## cleavage of bromine from surface-bound SiBr3Cl, with SiBr2Cl and Br both staying adsorbed, on tetragonal MoSi2(112) terminated by silicon
RPBE//rev-vdW-DF2 results
remark: not checked against measurements
reaction energy at infinite separation of the adsorbed species: -1.51 eV

## gas-phase dissociative electron attachment e⁻ + Cu(OiPr) → Cu + OiPr⁻
r2SCAN-D4//ωB97X-D3(BJ) results
remark: not checked against measurements
thermodynamic energy threshold E_thr at 0 K: 0.97 eV

## indium phosphide (InP) (space group F-43m, #216), Ge substituting for P at the (111) coherent twin boundary, a rotation twin, charge -1
r2SCAN (VASP) results
Bader charge on Ge at the site closest to the fault plane: -0.5 e
closest germanium–indium contact at the position nearest the plane of the fault: 2.563 angstrom
distance of the Ge atom from its nominal position when occupying the site nearest the fault plane: 0.00 angstrom
Bader charge of Ge far from the fault: -0.5 e
shortest Ge–In bond length far from the fault: 2.563 angstrom
off-center displacement of Ge far from the fault: 0.00 angstrom

## one Mo atom on a perfect GaSe monolayer without a substrate, where it lands
r2SCAN+rVV10 results
Bader charge on the Mo atom: 0.35 e
site-projected moment of Mo (Hirshfeld scheme): 5.05 μ_B
total spin magnetic moment: 6 μ_B
shortest Mo-Se distance: 2.93 angstrom

## the reaction Ru(C6H6)(chd)* → Ru(cyclo[CH2CHCHCHCHCH])(C6H6)* + H* on Ru(0001) precovered with 7.5 NH per nm², 1.59 nm² cell, chd: 1,3-cyclohexadiene
optB88-vdW//rev-vdW-DF2 results
remark: the same calculation in rev-vdW-DF2 missed its lab check on clean surfaces' barriers; any barrier to entering the layer is left out
apparent activation barrier, referenced to the gas-phase reactant: -0.02 eV

## interstitial oxygen in amorphous indium gallium oxide (In:Ga = 3:1), charge -2, as an oxide ion, with O bonded to Ga at 1.78 Å, In at 2.08 Å, In at 2.12 Å
r2SCAN meta-GGA results
remark: a learned potential made the glass
maximum harmonic wavenumber ν̃_max of the defect atoms, host held fixed: 748 cm^-1
net atomic charge of that O from Bader analysis: -1.28 e

## the gas-phase ion-pair formation e⁻ + ZrCl2(OH) → ZrCl(OH)⁺ + Cl⁻ + e⁻
B2GP-PLYP-D3(BJ)//ωB97X-D3(BJ) results
remark: not checked against measurements
thermodynamic energy threshold E_thr at 0 K: 8.57 eV

## the product complex of the gas-phase oxygen transfer MoO2I2 + CO → MoOI2 + CO2, singlet
r2SCAN-D4//ωB97X-D3(BJ) results
remark: not checked against measurements; spin-contaminated
ΔH(298 K) relative to separated reactants: 62.3 kJ/mol

## C2H6(a) → C2H5(a) + H(a) on CoSi2(110)-Co/Si
harmonic transition-state theory on rev-vdW-DF2 results
remark: this method missed its lab check on barriers
log10 of the rate constant of the forward reaction in s⁻¹ at 200 °C: 2.5
log10 of the rate constant of the forward reaction in s⁻¹ at 300 °C: 4.1
log10 of the rate constant of the forward reaction in s⁻¹ at 400 °C: 5.2
base-10 logarithm of the per-site reverse rate constant in s⁻¹ at 300 °C and unit coverages: 5.8
log10 of the reactive sticking coefficient at 300 °C: -7.9

## gas-phase reaction [Cu(OEt)]2 → 2 Cu(OEt)
ωB97M(2)//PBE0-D3(BJ) results
remark: not checked against measurements
enthalpy of dissociation at 298 K: 245.2 kJ/mol

## Si–Ge bond oxidation in Si(GeH3)2(OH)-GeH3 (SiGe cluster model) by aqueous H2O2, 3 further explicit waters, etchant at 1 mol/L, multistep oxidation
LC-ωPBE-D3(BJ)/SMD//B3LYP-D4 results
remark: this method missed its lab check
ΔG of the reactant complex vs. separated reactants (25 °C): 19.2 kJ/mol
Gibbs free energy at 25 °C of adduct intermediate Int1 referenced to the infinitely separated reactants: 87.2 kJ/mol
ΔG(separated reactants → TS2) at 25 °C (H transfer): 91.6 kJ/mol
relative Gibbs energy of the adduct INT2 (25 °C, separated reactants as zero): 81.0 kJ/mol
Gibbs energy of the third transition state relative to the separated reactants (Ge-O forms, Si-Ge breaks, O-O breaks and 3 H transfers, 25 °C): 110.1 kJ/mol
product-complex free energy at 25 °C, referenced to the free reactants: -423.1 kJ/mol

## aqueous half-reaction [MoOF(OH)4]²⁻ + H⁺ + e⁻ ⇌ [MoF(OH)5]²⁻
r2SCAN-D4/SMD//B3LYP-D4 with no outer waters results
remark: the same calculation in ωB97M-V/SMD missed its lab check; the method's mean absolute error on like measurements is 0.26 V
standard reduction potential on the SHE scale: -0.67 V

## post-reaction complex of the ligand exchange GeCl4 + AlI3 → GeCl3I + AlClI2 in the gas phase, singlet
PW6B95-D3(BJ)//ωB97X-D3(BJ) results
remark: not checked against measurements
ΔH(298 K) relative to separated reactants: -56.6 kJ/mol

## bare Si(100), with buckled dimers (p(2×2)), surface Si atom (bonded to 3 Si, and to Pt of the adsorbate; 0.2 Å below the adsorbate-free surface's top heavy atom) beside reacted Pt(MeCp)Me3 (split into C8H13Pt (on Si) and CH3 (on Si)), coverage 0.85 per nm²
r2SCAN on r2SCAN+rVV10 geometries results
remark: other products may be lower
Bader atomic charge q(Si) in the electronic ground state: 0.25 e
Bader charge of Si with the core hole (hole charge included): -1.11 e

## Cl adatom on free-standing monolayer 2H-MoTe2
HSE06 hybrid DFT results
remark: such sites, shapes and spins missed their lab check
net spin magnetic moment (q = +1): 0.0 μ_B
nearest-neighbour Cl–Te distance in charge state +1: 2.37 angstrom
h_Cl above the outer atomic plane (q = +1): 2.01 angstrom
atomic charge of Cl by Bader partitioning, total charge +1: -0.47 e
net spin magnetic moment (q = 0): 1 μ_B
nearest-neighbour Cl–Te distance in charge state 0: 2.64 angstrom

## boron nitride (BN) (space group F-43m, #216), O atom occupying a N lattice site (ON), net spin 0 μB at charge +1 and 1 μB at charge 0
DD-r2SCAN results
remark: one charge is never the lowest (negative U)
ΔQ (+1/0): 1.57 amu^½ Å
largest atom displacement on changing charge state, +1/0: 0.34 angstrom